Computed values

## As2MoNb [Pmm2, #25], (010) biaxial strain, ε = +3%
revTPSS results
density of states within about 0.2 eV of the Fermi level: 0.456 states/eV per atom
mean Fermi velocity: 3.440 10⁵ m/s

## Fe2P-type FeMnP
SCAN results
remark: doubtful: it includes the strain energy of another functional's geometry
formation energy: -0.6 eV/atom

## AsHg2I [P3m1, #156]
PET-OMat-S (machine-learned potential) results
volume: 31 Å³/atom

## HfSTe, sheet
PBEsol results
lowest optical phonon at the zone centre (negative if imaginary): 90.81 cm⁻¹